Simulation summary

YFe3 (R-3m) by r2SCAN meta-GGA → K0 109 GPa
Mn2O(PO4) (C2/c) by r²SCAN+U → K0 137 GPa